[r2SCAN+U] orthorhombic Ba2CoO3 in Cmcm: magnetic moment per atom = 0.00 μB per atom